Computed values

HISS gives Sc2YGaN4 (space group C2/m) (on the lattice of Sc2InGaN4) a calculated band gap of 2.13 eV.
DFT-PBEsol predicts that Rb₄Fr₂IBr₅ (space group #12) has a volume of 44.4 Å³ per atom.